Within rVV10+U, TiSiN2O in Cc is found to have a calculated smallest direct gap of 2.681 eV.

Within GGA-PBE, F substituting for O (site 1 of 6) in Ba3Sr3P4O16 in C2/m (1 in 16) (remark: doubtful: it includes the strain energy of another functional's geometry) is found to have a substitution energy of 2.2 eV.

Within r²SCAN, a neutral vacant Se site in Zn2SeS in P-4m2 (32-site supercell) is found to have a mean outward shift of the defect site's first shell of neighbours of -0.169 Å and a largest shift of a host atom of 0.695 Å.

Within DFT-LDA, HfZrN2 in P-6m2 (under -1.2% of biaxial strain in the (0001) plane) is found to have a density of states within about 0.4 eV of the Fermi level of 0.247 states/eV per atom.